First-principles data

Crystal	Symmetry	Case	Theory	Remark	Result
interstitial Na atom in organosilicate glass (SiCOH) with 25% CH₂ bridges	-	charge state 0, ground-state site in each structural model, averaged over models	DFT (r2SCAN)	not checked against measurements; the glass is a bond-switching model; charge or spin leaves the guest in some cells	solution energy relative to bulk Na 0.82 eV; E_sol (ref. free Na atom) -0.26 eV
interstitial Ag in amorphous SiO₂	-	in charge state +2, EF = (E_VBM + E_CBM)/2, averaged over the most favourable site per cell	HSE06 on r²SCAN geometries	not checked against measurements; a learned potential made the glass; an electronic state is unsure	E_sol (ref. free Ag atom) 3.54 eV
Ti5Si3	P63/mcm	Ta on Ti's site, the lowest of the inequivalent sites, rich limits set by the pure elements or spontaneous vacancies, ignoring other compounds	DFT (r2SCAN)	not checked against measurements	defect formation energy of dissolved Ta, Ti-rich chemical potentials, bulk Ta reference 0.30 eV; defect formation energy of dissolved Ta, Si-rich chemical potentials, bulk Ta reference -1.01 eV
non-crystalline Zr₂Al₂O₇	-	one H2O molecule, min.-energy site, 1 cell, d(center–nearest atom) = 2.06 Å in pristine glass, min. contact d(H···O) = 1.32 Å	rev-vdW-DF2 on r²SCAN+rVV10 geometries	not checked against measurements; a learned potential made the glass; bonds of the glass change; for the intact gas, which may also react with the glass	solution energy (relative to the free gas, negative if bound) -0.47 eV
one extra Mg atom in carbon-doped silicon oxide (SiCOH) with a 1:3 methyl-to-Si ratio	-	in charge state +2, EF = (E_VBM + E_CBM)/2, averaged over the most favourable site per cell	DD-PBE0 on r²SCAN geometries	not checked against measurements; the glass is a bond-switching model	E_sol (ref. free Mg atom) -2.14 eV
cubic Cu (copper)	Fm3̄m, #225	C interstitial, lowest-energy site, C coordinated by 6 Cu, C from CH₄ with H₂ released	PBEsol on rescaled r²SCAN geometries	the same calculation in r2SCAN missed its lab check on heats of solution	heat of solution without zero-point correction 3.93 eV; solution energy with zero-point vibrational energy (ZPVE) evaluated at the r2SCAN level 3.38 eV
interstitial Cu in amorphous GeO₂	-	in charge state +2, EF = (E_VBM + E_CBM)/2, averaged over the most favourable site per cell	PBEsol on r²SCAN geometries	not checked against measurements; a learned potential made the glass	solution energy relative to bulk Cu 1.46 eV; E_sol (ref. free Cu atom) -2.61 eV
an extra Ru atom in hydrogenated amorphous silicon carbonitride (SiCN:H) with 21% H	-	charge +2, Fermi level at mid-gap, mean over cells' lowest sites	HSE06 on r²SCAN geometries	not checked against measurements; the glass is a bond-switching model; charge or spin leaves the guest in some cells; the guest binds to a flaw of the glass in some cells; the glass settled further in some cells; this method may prefer other sites	E_sol (ref. free Ru atom) -2.49 eV
hexagonal NbN (niobium nitride)	P6̄m2, #187	Ru-on-N substitution, element-rich limits at μi = μi(pure element) or where a vacancy formation energy reaches zero, other compounds neglected	optB86b-vdW on r²SCAN geometries	not checked against measurements; may not be converged with the cell's size	defect formation energy of dissolved Ru, Nb-rich chemical potentials, bulk Ru reference 7.26 eV; defect formation energy of dissolved Ru, N-rich chemical potentials, bulk Ru reference 9.93 eV
low-density a-SiO₂	-	one CO2 molecule, at the minimum-energy site of one simulation cell, centre 3.04 Å from the closest atom of the guest-free glass, closest contact O···O = 2.95 Å	PBE0-D3(BJ) on r²SCAN+rVV10 geometries	not checked against measurements; the glass is a bond-switching model	solution energy (relative to the free gas, negative if bound) -0.37 eV
cubic WN (tungsten mononitride)	Pm3̄m, #221	Mn interstitial	optB86b-vdW on r²SCAN geometries	not checked against measurements	solution energy of Mn relative to bulk Mn -0.07 eV
cubic NiAl (nickel monoaluminide)	Pm3̄m, #221	Hf-on-Al substitution, element-rich limits at μi = μi(pure element) or where a vacancy formation energy reaches zero, other compounds neglected	optB86b-vdW on r²SCAN geometries	not checked against measurements	defect formation energy of dissolved Hf, Ni-rich chemical potentials, bulk Hf reference -0.55 eV; defect formation energy of dissolved Hf, Al-rich chemical potentials, bulk Hf reference 0.52 eV